Crystal	Symmetry	Case	Functional	Remark	Electron affinity [eV]
NaPoSe₂	I4₁/amd	(110) slab, 8.4 Å slab	DFT-r2SCAN	-	4.05
VPtSe₄	-	P substituting for Se (P(Se)) (site 3 of 4) in a sheet, 12.5% P substitution	MS2	-	4.79
YI₃	-	Hf substituting for Y (Hf(Y)) in a sheet, on 1 of 8 sublattice sites	DFT-PBEsol	-	3.88
MgCd₂Te₃	Cc	(010) slab, 20.6 Å slab	DFT-PBEsol	-	3.94
Hf₃S₃Se₂Te	R3	nanosheet, 2 ML	DFT (LDA)	doubtful	5.28
BiSe₂	C2/m	nanosheet, 3 ML	r²SCAN+D3(BJ)	-	3.92
AcSCl	F4̄3m	(110) slab, 22.1 Å slab	DFT-HSE06	-	1.44
RhSbS₃	P2₁/m	nanosheet, 2 ML	HSE06+D3(BJ)	-	4.54
TiGeO4	C2/m	(100) surface, 14.0 Å film	DFT-PBEsol	-	4.19
CdZnO2	Cmc21	(010) surface, 12.6 Å film	DFT-HSE06	-	4.77
YScTe₃	P2₁/m	(010) slab, 6.3 Å slab	DFT-r2SCAN	-	4.30
Rb₂NaMnF₆	-	(100)-oriented slab, approximately 12 Å thick, with Cl on the outermost F sites	DFT-HSE06	-	4.39
Al₂S₃	-	nanosheet	DFT-HSE06	-	3.42
imiterite (Ag₂HgS₂)	-	(100) slab, 11.6 Å slab	DFT-PBEsol	-	4.87
Ba₂OsH₆	Fm3̄m	(111) slab, 13.8 Å slab	OFR2	-	0.70
LiCdInSe₃	Cm	(010) slab, 6.3 Å slab	DFT-PBEsol	-	4.11